First-principles data

| Compound | System | Method | Result |
|---|---|---|---|
| α-gallium nitride | fluorine at an interstitial site complexed with a beryllium atom occupying a gallium lattice site, charge -1, spin 1/2, about Cs symmetry, nucleus: Ga with 4 N at 1.96 to 1.97 Å, 2.46 Å from the atom with the most spin | PBEsol on HSE06 geometries | quadrupole coupling eQVzz/h of ⁶⁹Ga 4.37 MHz; net spin on the atom (in its Voronoi cell) 0.007 electrons |
| monoclinic gallium oxide | mercury atom occupying a gallium lattice site, charge +1, spin 1, on the Ga site with 6 O at a mean 2.00 Å, about Cs symmetry, nucleus: Ga with 4 O at 1.82 to 1.86 Å, 3.39 Å from the atom with the most spin, mean of 2 alike | HSE06 hybrid DFT | quadrupole coupling eQVzz/h of ⁶⁹Ga 15.4 MHz; field-gradient asymmetry η 0.34; net spin on the atom (in its Voronoi cell) 0.000 electrons; net s spin on the atom (in its PAW sphere) -0.002 electrons; net p spin on the atom (in its PAW sphere) -0.002 electrons; net d spin on the atom (in its PAW sphere) 0.004 electrons |